Calculated properties

the indium gallium arsenide In4Ga3As7 (R3m, #160) (R3m order with 14% unlike pairs) was studied in r²SCAN (remark: doubtful: it includes the strain energy of another functional's geometry), where its E_rel (reference: R3m ordering, 29% unlike pairs) equals -0.667 meV/atom. Within PBEsol+U, Zn7S4Se3 (R3m, #160) (R3m order with 43% unlike pairs) (remark: doubtful: it includes the strain energy of another functional's geometry) is found to have an E_rel (reference: R3m ordering, 29% unlike pairs) of 0.185 meV/atom. Ga3Al4As7 (R3m) (R3m order with 43% unlike pairs) was studied in GFN1-xTB (tight binding), where its E_rel (reference: R3m ordering, 29% unlike pairs) equals -6.928 meV/atom. In4Ga3Sb7 (R3m) (R3m order with 43% unlike pairs) was studied in SCAN (remark: doubtful: it includes the strain energy of another functional's geometry), where its E_rel (reference: R3m ordering, 29% unlike pairs) equals 0.569 meV/atom.